Calculated properties

With rSCAN, we obtain for trigonal W2MoSi2C5 (space group P3m1, trigonal) a density of states within about 0.2 eV of the Fermi level of 0.384 states/eV per atom.
Calculations on monoclinic PbCdSn2Te4 (lead cadmium tin telluride) (space group C2/m, monoclinic) with r2SCAN yield a volume of 32.0 Å³/atom.
Calculations on hexagonal TiVWN3 (titanium vanadium tungsten nitride) (space group P-6, hexagonal) with PBEsol yield a density of states within about 0.2 eV of the Fermi level of 0.090 states/eV per atom, a shear modulus (Hill average) of 267.8 GPa, a Young's modulus (Hill average) of 640.7 GPa, an elastic constant C11 of 660.9 GPa, an elastic constant C12 of 189.7 GPa and an elastic constant C13 of 143.2 GPa.
Calculations on rhombohedral PbSnSSe (space group R3m, rhombohedral) (P = 3 GPa) with r2SCAN yield a change in volume of -4.963 %.
With HSE06, we obtain for tetragonal Fe-Ir-Zn compound Fe2IrZn (space group P4/mmm, tetragonal) a formation energy of -0.23 eV/atom.
Calculations on cubic Cu3SbS4 (space group P-43m, cubic) (-2.4% uniaxial strain parallel to [111]) with v2-sregTM yield a density of states within about 0.2 eV of the Fermi level of 0.250 states/eV per atom.
With MS-PBEl, we obtain for Zr2Ta3Ir (space group R-3m) a formation energy of -0.42 eV/atom.
Calculations on tetragonal B4PAsSb2 (space group I-42m, tetragonal) (-1.5% (001) biaxial strain) with r2SCAN yield an energy relative to the unstrained cell of 6.148 meV/atom and a mean in-plane stress, positive in tension of -4.359 GPa.
With r2SCAN+D4, we obtain for rhombohedral Cs2Rb2BeAsP (space group R3m, rhombohedral) a formation energy of -0.50 eV/atom.
Calculations on monoclinic Ag4HfTe3S (space group Cm, monoclinic) with PBEsol yield a mean electron effective mass of 0.29 m_e.
With PET-OMat-S (machine-learned potential), we obtain for trigonal SiGe4C (space group P3m1, trigonal) (P = 4.5 GPa) a volume of 18.3 Å³/atom.
Calculations on rhombohedral MgZnSe2 (magnesium zinc selenide) (space group R-3m, rhombohedral) with SG4 yield a bulk modulus of 75 GPa.